We ran BEEF-vdW on CoPTe (Pmn21) and found that its near-Fermi-level density of states (DOS, window half-width ≈ 0.2 eV) is 0.221 states/eV per atom.
When the (10-11) surface of AlB2-type ScB2 (P6/mmm) (8.5 Å film) is calculated with DFT-r2SCAN, the near-Fermi-level density of states (DOS, window half-width ≈ 0.2 eV) is 0.279 states/eV per atom.
When the (010) surface of NbW3Mo (Fmm2) (9.0 Å film) is calculated with DFT-r2SCAN, the near-Fermi-level density of states (DOS, window half-width ≈ 0.2 eV) is 0.750 states/eV per atom.
When a (010)-oriented slab of tantalum platinum silicide (TaPt2Si3) (thickness: approx. 9 Å, indexing: ordered cell) is calculated with DFT-r2SCAN, the near-Fermi-level density of states (DOS, window half-width ≈ 0.2 eV) is 0.377 states/eV per atom.
When a (010) film of Hf3Pt2PdZnIn2 (about 13 Å thick ({10-10} on the underlying hexagonal axes), with Tl for the outermost In) is calculated with DFT-HSE06, the near-Fermi-level density of states (DOS, window half-width ≈ 0.2 eV) is 0.480 states/eV per atom.
We ran AM05 on the Ti-Nb compound TiNb7 (I4/mmm, tetragonal) and found that its near-Fermi-level density of states (DOS, window half-width ≈ 0.2 eV) is 1.651 states/eV per atom.
When the (010) surface of Sc2MnFeCGe2 (Cm) (9.2 Å film) is calculated with DFT-PBEsol, the near-Fermi-level density of states (DOS, window half-width ≈ 0.2 eV) is 0.743 states/eV per atom, the spin polarization near the Fermi level is -1.52 % and the maximum spin magnetic moment on a single atom is 2.031 μ_B.
When the (001) surface of YCu4 (I4/mmm) (6.7 Å film) is calculated with BEEF-vdW, the near-Fermi-level density of states (DOS, window half-width ≈ 0.2 eV) is 0.441 states/eV per atom.